{"formula": "bixbyite In2O3", "sg": "Ia-3", "case": "N on O's site next to interstitial H, charge +1, spin 1/2, about C1 symmetry, nucleus: In with 4 O at 2.07 to 2.23 Å and 1 N at 2.15 Å, 2.15 Å from the atom with the most spin", "xc": "r²SCAN on HSE06 geometries", "remark": "this charge is never the stable one; the isotropic part lacks core polarization", "isotropic part of the ¹¹⁵In hyperfine interaction [MHz]": -202, "axial component of the ¹¹⁵In hyperfine tensor, (A∥ − a_iso)/2 [MHz]": -4.12}
{"formula": "reaction CO* → C* + O* on Al-terminated RuAl(100)", "xc": "harmonic transition-state theory on rev-vdW-DF2", "remark": "this method missed its lab check on barriers", "log₁₀ of the forward rate constant kf (s⁻¹) at 200 °C": 4.5, "log₁₀ of the forward rate constant kf (s⁻¹) at 300 °C": 5.7, "log₁₀ of the forward rate constant kf (s⁻¹) at 400 °C": 6.5, "log₁₀(k_−1/s⁻¹), reverse step, per site with θ = 1 for each reacting adsorbate, T = 300 °C": 2.5, "log10 of the reactive sticking coefficient at 300 °C": -2.5}
{"formula": "the reaction NBN* → BN* + N* on Mo(321)", "xc": "harmonic transition-state theory on r²SCAN+rVV10//rev-vdW-DF2", "remark": "the same calculation in rev-vdW-DF2 missed its lab check on barriers", "log₁₀ of the forward rate constant kf (s⁻¹) at 200 °C": 2.8, "log₁₀ of the forward rate constant kf (s⁻¹) at 300 °C": 4.5, "log₁₀ of the forward rate constant kf (s⁻¹) at 400 °C": 5.8, "log₁₀(k_−1/s⁻¹), reverse step, per site with θ = 1 for each reacting adsorbate, T = 300 °C": 2.5}
{"formula": "O–P bond cleavage in adsorbed PO, leaving O* and P*, on NiAl(110) with mixed Al/Ni termination", "xc": "harmonic transition-state theory on rev-vdW-DF2", "remark": "this method missed its lab check on barriers", "log₁₀ of the forward rate constant kf (s⁻¹) at 200 °C": 10.9, "log₁₀ of the forward rate constant kf (s⁻¹) at 300 °C": 11.2, "log₁₀ of the forward rate constant kf (s⁻¹) at 400 °C": 11.4, "log₁₀(k_−1/s⁻¹), reverse step, per site with θ = 1 for each reacting adsorbate, T = 300 °C": 4.2}
{"formula": "formation of Rh(CH2CHCH2)(C2H5)I(CO) from Rh(CH2CHCH2)(CO) and CH3CH2I by gas-phase oxidative addition", "xc": "transition-state theory with Eckart tunneling on ωB97M-V//ωB97X-D3(BJ)", "remark": "this method missed its lab check on rates; overstated, as the saddle lies below the reactants; may be far slower at low pressure; backside and radical paths weren't searched", "log10 of the bimolecular rate constant in cm³/(molecule·s) at 100 °C (high-pressure limit)": -12.2, "log10 of the bimolecular rate constant in cm³/(molecule·s) at 200 °C (high-pressure limit)": -12.9, "log10 of the bimolecular rate constant in cm³/(molecule·s) at 300 °C (high-pressure limit)": -13.4, "log10 of the bimolecular rate constant in cm³/(molecule·s) at 400 °C (high-pressure limit)": -13.7}
{"formula": "clean (110) surface of tungsten", "case": "reaction Mo(NtBu)2(NMe2)2 → Mo(NtBu)(NMe2)2* + NtBu* (Mo(NtBu)2(NMe2)2 = bis(tert-butylimido)bis(dimethylamido)molybdenum) at a full inhibitor layer of butanal (bound by butanal → C4H7O* + ½ H2; 4.0 per nm²), at a gas pressure of 10 Pa, in a 1.48 nm² simulation cell", "xc": "transition-state theory on optB88-vdW//r²SCAN+rVV10", "remark": "not checked against measurements; from a constrained structure, not a true saddle; its electronic state is in doubt; the final products' energy is unknown; with estimated vibrations", "base-10 logarithm of the per-site net rate in s⁻¹ at 150 °C, assuming no competing reactions": -74.7, "base-10 logarithm of the per-site net rate in s⁻¹ at 250 °C, assuming no competing reactions": -61.7, "base-10 logarithm of the per-site net rate in s⁻¹ at 350 °C, assuming no competing reactions": -52.8}
{"formula": "isolated neutral Be–K atom pair", "case": "lowest state found, head-on (180° c.m. scattering), c.m. energies", "xc": "scalar-relativistic ωB97M-V", "remark": "not checked against measurements", "turning-point distance for a collision energy of 1000 eV [Å]": 0.2762, "turning-point distance for a collision energy of 3000 eV [Å]": 0.1518}
{"formula": "clean TiN(100)", "case": "reaction Ru(PhEt)(Et-chd) → Ru(PhEt)* + Et-chd* (Ru(PhEt)(Et-chd) = (1-ethyl-1,4-cyclohexadiene)(ethylbenzene)ruthenium) at a full inhibitor layer of bis(dimethylamino)dimethylsilane (bound by SiMe2(NMe2)2 → SiC4H12N* + C2H6N*; 1.1 per nm²), at a gas pressure of 10 Pa, in a 1.78 nm² simulation cell", "xc": "transition-state theory on optB88-vdW//r²SCAN+rVV10", "remark": "not checked against measurements; a spectator ligand has slipped on or left its metal; a structure isn't fully relaxed; from a constrained structure, not a true saddle; with estimated vibrations", "log10 of the reverse rate constant in s⁻¹ at 250 °C": -12.1, "log10 of the reactive sticking coefficient at 250 °C": -21.9}
{"formula": "Ge substituting for Al at the 180° domain wall on (10-10) in wurtzite AlN", "case": "inversion boundary IDB* with zigzag structure, defect with q = +1, periodic wall area 185 Å² per defect, wall moved without bending", "xc": "r²SCAN+rVV10", "remark": "not checked against measurements", "domain-wall propagation barrier in the absence of the defect, at equal wall area [eV]": 6.034}
{"formula": "B31 nickel monosilicide", "case": "V_Ni-Ru_Ni associate, ground-state configuration along the migration path", "xc": "r2SCAN", "remark": "a rival form or path lies close; not checked against measurements", "trace of the relaxation volume tensor [Å3]": 1.4}
{"formula": "CuAl2", "sg": "I4/mcm", "case": "interstitial N, most stable site, N next to 4 Al, N taken from N2 gas", "xc": "RPBE on rescaled r²SCAN geometries", "remark": "not checked against measurements", "dissolution energy neglecting zero-point vibrations [eV]": -0.80, "heat of solution with the ZPE correction calculated in r2SCAN [eV]": -0.77}
{"formula": "cubic cobalt disilicide (CoSi2)", "sg": "Fm-3m", "case": "Si_i", "xc": "PBEsol", "remark": "not checked against measurements; its lowest form is Si on Co's site plus Co interstitial", "effective energy of formation of the defect at 300 °C, stoichiometric crystal [eV]": 1.28, "binding energy Eb (isolated defects minus complex) for Si on Co's site and Co interstitial [eV]": -0.18}
{"formula": "V_O + N near the interface of a-Al2O3 on a-InGaZnO4", "case": "in the amorphous Al2O3, 0.6 Å away from interface 1", "xc": "HSE06", "remark": "one site in one model", "net spin magnetic moment in charge state -1 [μ_B]": 0.00, "d_min of the N atom (bond to Al, q = -1) [Å]": 1.835, "IAO charge on the nitrogen atom (q = -1) [e]": -1.13}
{"formula": "am-InGaZnO4 with a surface OH concentration of 6.9 per nm²", "case": "surface In atom (bonded to 4 O, and to 2 F of the adsorbate; 1.3 Å below the adsorbate-free surface's top heavy atom) beside intact adsorbed MoF6, surface coverage 0.86 nm⁻²", "xc": "r²SCAN+rVV10", "remark": "one small patch, and a learned potential made the glass; the surface is metastable, as it has a lower form; at best metastable, as a reacted form is lower; a bond of the surface opens", "minimum In–O bond length [Å]": 2.03, "longest In–O bond length [Å]": 2.25, "min. In-F bond length (F in adsorbate) [Å]": 2.18, "longest In–F bond length to the adsorbate [Å]": 2.26}
{"formula": "rutile tin dioxide", "case": "Ge_Sn, direction-averaged, at a neutral defect density of 1e20 cm^-3", "xc": "r²SCAN + T-matrix and Boltzmann transport", "remark": "this method missed its lab check", "κL (300 K, boundary MFP 20 nm) [W/(m·K)]": 11.2, "κL (300 K, boundary MFP 100 nm) [W/(m·K)]": 21.4, "κL (300 K, boundary MFP 1000 nm) [W/(m·K)]": 33.9}
{"formula": "amorphous Si3N4 with 4.3 NH2 and 4.3 NH per nm²", "case": "reaction BuNH2 → C4H11N* (in which the surface's N-Si bond parts; BuNH2 = butylamine), 1.16 nm² cell", "xc": "r²SCAN+rVV10", "remark": "one patch of a glass that a learned potential made; the slab has a lower form", "QTAIM charge of the reacting Si atom at the transition state [e]": 3.12}